DFT results

r2SCAN+rVV10 gives the ScRh3 (110) [Pm-3m]/Pt2Si (112) [I4/mmm] interface a separation work of 4.39 J m-2, a d_min (film–substrate) of 2.33 angstrom and a ΔΦ (ScRh3 relative to Pt2Si) of -0.84 eV.
r2SCAN+rVV10 gives F-43m AlAs(110) on F-43m ZnSe(110) a separation work of 1.53 J m-2, a closest approach of atoms across the junction of 2.40 angstrom and an interface dipole energy of 0.11 eV.
r2SCAN+rVV10 predicts that a Ru (11-20) contact to 1L WS2 has a work of separation without relaxation of 1.701 J m-2, an equilibrium interlayer distance deq of 2.146 angstrom, a work function Φ of the contact of 4.446 eV and an E_vac(with sheet) − E_vac(without sheet) of 0.226 eV.
r2SCAN predicts that the Rh2Si/Si (110) interface, with Ba segregated at the interface has a γ_int of -0.11 J m-2.
r2SCAN+rVV10 gives the Ta2Si (101) [I4/mcm]/MoTe2 (0001) [P6_3/mmc] interface (remark: this method failed a lab check: work of separation) a separation work of 1.13 J m-2.
r2SCAN+rVV10 with HSE06 band edges predicts that Sr3As4 (110) [Fdd2] covered by ZnS (100) [F-43m] has a barrier height for holes going from ZnS to Sr3As4 of -0.76 eV and a barrier height for electrons going from Sr3As4 to ZnS of 1.51 eV.
r2SCAN predicts that crystalline HfTiN2 on amorphous ZrO2 with 7 O/nm² between them (remark: a learned potential made the glass; this method failed its lab check) has a gate electrode EWF of 4.734 eV.
r2SCAN gives a crystalline Ti3MoN4 electrode on amorphous ZrO2 (remark: a learned potential made the glass) a work function Φ of the detached electrode of 2.911 eV and an ideal work of separation with unrelaxed surfaces of 2.086 J m-2.
r2SCAN predicts that As in place of N at the interface of AlN on GaN(0001) (2.85×10¹⁴ per cm²) has an E(N site, bulk GaN) − E(main interface site) of 0.00 eV, a ΔE (replacing N in GaN atomic layer 6, with respect to the main interface site) of 0.00 eV, an energy on the N site in the fourth atomic layer of GaN relative to the main interface site of 0.00 eV, an energy difference ΔE (N site in the 2nd GaN atomic plane minus main interfacial site) of 0.01 eV and an E(N site, bulk AlN) − E(main interface site) of 1.58 eV.
r2SCAN+rVV10 with HSE06 band edges predicts that a bilayer with WS2 on top of PdSe2 (remark: this method failed a lab check: barrier for holes) has a barrier height for holes going from PdSe2 to WS2 of -0.151 eV.
r2SCAN with HSE06 band edges predicts that the Ta5Si3/ZnO (000-1) interface (remark: this method failed its lab check) has an n-type SBH of -0.06 eV and a p-type SBH of 2.56 eV.
HSE06 + SOC gives In0.0625Al0.9375As0.25Sb0.75/Ga0.1875Al0.8125Sb, (001) orientation, at the in-plane lattice constant of GaSb a barrier height for electrons going from In0.0625Al0.9375As0.25Sb0.75 to Ga0.1875Al0.8125Sb of 0.105 eV, a barrier height for holes going from In0.0625Al0.9375As0.25Sb0.75 to Ga0.1875Al0.8125Sb of -0.163 eV, a theoretical energy gap of In0.0625Al0.9375As0.25Sb0.75 of 1.429 eV and a theoretical energy gap of Ga0.1875Al0.8125Sb of 1.371 eV.
r2SCAN+rVV10 gives Mo0.5W0.5Te2 on WSSe an interlayer binding energy per unit area of 17.51 meV Å⁻², a van der Waals gap of 3.75 angstrom and an interface dipole energy of -0.015 eV.
HSE06 gives C impurity on the Si site at the Al(001)/Si(001) interface (1.69×10¹⁴ per cm²) (remark: the contact is strongly strained; an idealized interface; the same calculation in r2SCAN failed its lab check) a site energy w.r.t. the main interface site (substitutional, bulk-like Si) of 1.19 eV, a relative energy (Si site in the 3rd Si atomic layer vs. main interface site) of 1.02 eV and an energy on the substitutional site in the first atomic layer of Si relative to the main interface site of 0.00 eV.
r2SCAN+rVV10 with HSE06 band edges gives PbSb2O6 (11-20) [P-31m] covered by NiF2 (101) [P4_2/mnm] a barrier height for holes going from NiF2 to PbSb2O6 of -0.92 eV and a barrier height for electrons going from PbSb2O6 to NiF2 of 1.86 eV.
r2SCAN with HSE06 band edges predicts that crystalline Au3W on amorphous Al2O3 (remark: a learned potential made the glass; doubtful) has a p-type SBH of 3.826 eV.
r2SCAN predicts that a crystalline W3Au electrode on amorphous Al2O3 (remark: a learned potential made the glass; this method failed its lab check) has a gate electrode EWF of 4.614 eV.
r2SCAN+rVV10 gives the Pd3Te2 (110) [Cmcm]/TaN (11-20) [P-6m2] interface a separation work of 2.97 J m-2, a d_min (film–substrate) of 2.09 angstrom and a ΔΦ (Pd3Te2 relative to TaN) of 0.26 eV.
r2SCAN+rVV10 gives the MgGeO3 (110) [C2/c]/PrCuS2 (011) [P2_1/c] interface a separation work of 1.00 J m-2, a d_min (film–substrate) of 2.38 angstrom and an interface dipole potential of -0.48 eV.
r2SCAN+rVV10 predicts that Cu (111)/Sn-ended SrSnO3 (010) (orthorhombic perovskite type) (remark: this method failed a lab check: a work of adhesion's change between two substrates) has an ideal work of separation (W_sep) of 1.66 J m-2, a work of adhesion (lesser of the work of separation and twice the metal surface energy) of 1.66 J m-2 and a wetting angle θ of 96 deg.
r2SCAN+rVV10 predicts that Pca21 HfO2(100) on Fm-3m SrO(100) has a separation work of 1.53 J m-2, a d_min (film–substrate) of 2.13 angstrom and an interface dipole potential of 2.96 eV.
r2SCAN+rVV10 gives the ZrH2 (112) [I4/mmm]/BaMgF4 (010) [Cmc2_1] interface (remark: this method failed a lab check: work of separation) a separation work of 0.72 J m-2.
r2SCAN+rVV10 with HSE06 band edges gives AlGaAs2 (112) [P-4m2] [zincblende (110)] covered by ErAuSn (110) [F-43m] (remark: 4f levels left out) a barrier height for holes going from ErAuSn to AlGaAs2 of 1.07 eV and a barrier height for electrons going from AlGaAs2 to ErAuSn of -0.65 eV.
r2SCAN+rVV10 with HSE06 band edges predicts that InP (110) [F-43m] covered by CaCN2 (11-20) [R-3m] has a barrier height for holes going from CaCN2 to InP of -1.15 eV and a barrier height for electrons going from InP to CaCN2 of 2.32 eV.
r2SCAN+rVV10 gives the ZrN (100) [Fm-3m]/Ag2SiO3 (001) [P2_12_12_1] interface (remark: this method failed a lab check: work of separation) a separation work of 2.35 J m-2.
r2SCAN gives a-SiO2/largely crystalline HfO2 with a dipole layer of mixed oxide, 75% Pb plus 25% Cs (remark: a learned potential made the glass) a ΔVt of -1.320 V, a thickness increase of 3.280 angstrom and a (E − E_crystalline oxide) per cation of -0.857 eV.
r2SCAN+rVV10 with HSE06 band edges predicts that a Pr (0001) [P6_3/mmc] contact to BaMg2Sb2 (0001) [P-3m1] (remark: this method failed a lab check: a barrier's change between two metals on one substrate; 4f levels left out) has an n-type SBH of 0.27 eV and a p-type SBH of 0.90 eV.
r2SCAN+rVV10 predicts that the TiTc (110) [Pm-3m]/TmAu (110) [Pm-3m] interface has a separation work of 3.27 J m-2, a d_min (film–substrate) of 2.80 angstrom and a ΔΦ (TiTc relative to TmAu) of 1.05 eV.
r2SCAN+rVV10 gives the Cr (100) [Im-3m]/CdBr2 (0001) [P6_3mc] [4H polytype] interface a d_min (film–substrate) of 2.63 angstrom and an interface dipole potential of -0.43 eV.
r2SCAN+rVV10 with HSE06 band edges predicts that a Nb6C5 (110) [C2/m] contact to Ta3N5 (001) [Cmcm] (remark: this method failed a lab check: a barrier's change between two metals on one substrate) has an n-type SBH of 0.19 eV and a p-type SBH of 2.05 eV.
HSE06 + SOC predicts that Mg0.8125Hg0.1875Se/GaSb0.8125P0.1875, (110) orientation, at the in-plane lattice constant of InP has a barrier height for holes going from Mg0.8125Hg0.1875Se to GaSb0.8125P0.1875 of -1.950 eV, a theoretical energy gap of Mg0.8125Hg0.1875Se of 2.463 eV and a theoretical energy gap of GaSb0.8125P0.1875 of 0.768 eV.
r2SCAN+rVV10 with HSE06 band edges predicts that TiO2 (101) [I4_1/amd] covered by ScNiSb (110) [F-43m] has a barrier height for holes going from ScNiSb to TiO2 of 3.49 eV and a barrier height for electrons going from TiO2 to ScNiSb of 0.26 eV.